Simulation summary

r²SCAN shifted to the HSE06 gap gives CoSbTe (P2_13, #198) a refractive index in the long-wavelength limit of 4.82, an electronic contribution to the dielectric constant of 23.2, a n at 589 nm of 5.83, a threshold energy for direct absorption of 1 per micrometer of 0.92 eV, a computed E_onset − Eg of 0.07 eV and a threshold energy for direct absorption of 10 per micrometer of 1.49 eV.
r²SCAN+rVV10 shifted to the HSE06 gap predicts that C11H21NO4 (P2_1, #4) has a refractive index in the long-wavelength limit of 1.59, an electronic contribution to the dielectric constant of 2.52, a n at 589 nm of 1.60, a long-wavelength birefringence of 0.027, a refractive-index anisotropy at 589 nm of 0.029 and an Abbe number (νd) of 67.
r²SCAN+U shifted to the HSE06 gap gives lanthanum magnesium iron oxide (LaMgFe2O6) (P1, #1) a refractive index in the long-wavelength limit of 3.59, an electronic contribution to the dielectric constant of 12.9, a n at 589 nm of 1.99, a long-wavelength birefringence of 0.846, a refractive-index anisotropy at 589 nm of 0.365 and a threshold energy for direct absorption of 1 per micrometer of 0.72 eV.
r²SCAN+rVV10 shifted to the HSE06 gap gives Ag3Cd2Cl8 (C2/m) a refractive index in the long-wavelength limit of 2.82, an electronic contribution to the dielectric constant of 7.98, a n at 589 nm of 2.13, a long-wavelength birefringence of 1.744, a refractive-index anisotropy at 589 nm of 0.428 and a threshold energy for direct absorption of 1 per micrometer of 0.69 eV.
r²SCAN shifted to the HSE06 gap predicts that NaLi5F6 (C2/m) has a refractive index in the long-wavelength limit of 1.37, an electronic contribution to the dielectric constant of 1.88, a n at 589 nm of 1.38, a long-wavelength birefringence of 0.001, a refractive-index anisotropy at 589 nm of 0.001 and an Abbe number (νd) of 130.
r²SCAN+U shifted to the HSE06 gap predicts that potassium nickel chloride (K3Ni2Cl7) (I4/mmm, #139) has a refractive index in the long-wavelength limit of 1.76, an electronic contribution to the dielectric constant of 3.08, a n at 589 nm of 1.80, a long-wavelength birefringence of 0.013, a refractive-index anisotropy at 589 nm of 0.018 and an Abbe number (νd) of 25.
r²SCAN+U shifted to the HSE06 gap predicts that Ba2UCmO6 (Fm-3m, #225) has a refractive index in the long-wavelength limit of 2.06, an electronic contribution to the dielectric constant of 4.23, a n at 589 nm of 2.11, an Abbe number (νd) of 25, a threshold energy for direct absorption of 1 per micrometer of 4.20 eV and a computed E_onset − Eg of 0.31 eV.
r²SCAN shifted to the HSE06 gap predicts that CdZn2(PO4)2 (P-1, #2) has a refractive index in the long-wavelength limit of 1.72, an electronic contribution to the dielectric constant of 2.94, a n at 589 nm of 1.73, a long-wavelength birefringence of 0.039, a refractive-index anisotropy at 589 nm of 0.041 and an Abbe number (νd) of 61.